DFT-PBEsol run on polar orthorhombic (Pca21) HfO2 with Al on 6.25% of the cation sites and Nb on 6.25% of the cation sites, (001) film at 0% biaxial strain, one quasi-random Hf28Al2Nb2O64 cell, uniform polarization reversal with the polar and spacer layers swapping roles (remark: the same calculation in r2SCAN+rVV10 missed its lab check; real films switch at far lower fields) finished: intrinsic coercive field from the path's steepest slope (forward) = 23.7 MV/cm, intrinsic coercive field from the path's steepest slope (backward) = 21.9 MV/cm